DFT results

L12 Ir3V
functional: DFT-r2SCAN
Tc with μ* = 0.10: 0.00 K
Tc with μ* = 0.16: 0.00 K